Simulation summary

We ran r2SCAN+rVV10 on the etch step (*O)2SiF2 + HCl(g) + NH3(g) → (*O)SiClF2 + *OH + NH3(g) (HCl breaking the Si-O back bond, with NH3 as the proton's relay) on hydroxylated α-quartz SiO$_2$(0001) (9.7 geminal silanols/nm²) (periodic slab with a lateral area of 1.44 nm²) (remark: the saddle covers only a later part of the step) and found that its Si-Cl distance at the transition state (a bond that the reaction forms) is 2.10 Å, its N-H distance at the transition state (a bond that the reaction forms) is 1.02 Å, its O-H distance at the transition state (a bond that the reaction forms) is 1.05 Å, its chlorine–hydrogen separation in the transition state for the bond that breaks is 3.75 Å, its nitrogen–hydrogen separation in the transition state for the bond that breaks is 1.63 Å and its silicon–oxygen separation in the transition state for the bond that breaks is 2.09 Å.
When the etch step (*Si)(*SiH)SiF2 + HCl(g) → (*Si)SiClF2 + *SiH2 (HCl breaking the Si-Si chain bond; once the site has reacted with 1 HF) on Si(110), with one H on each top Si atom (1.25 nm² cell) is calculated with r2SCAN+rVV10, the Si-Cl distance at the transition state (a bond that the reaction forms) is 2.60 Å, the Si-H distance at the transition state (a bond that the reaction forms) is 1.76 Å, the chlorine–hydrogen separation in the transition state for the bond that breaks is 1.67 Å, the scissile Si–Si bond length in the transition-state geometry is 2.69 Å and the lower limit on the imaginary-mode frequency ν$_i$ at the saddle point is 679 cm⁻¹.
When the reaction Si-H* + PCl3 → Si-Cl* + PHCl2 on Si0.5Ge0.5(100)-(2×1), with one H on each dimer atom (1.22 nm² cell) is calculated with r2SCAN+rVV10 (remark: one random arrangement of the alloy; the saddle covers only part of the step), the Si–Cl separation at the saddle point for the bond that forms is 3.51 Å, the P–H separation at the saddle point for the bond that forms is 1.72 Å, the Si–H separation at the saddle point for the bond that breaks is 1.58 Å and the lower limit on the imaginary-mode wavenumber at the TS is 69 cm⁻¹.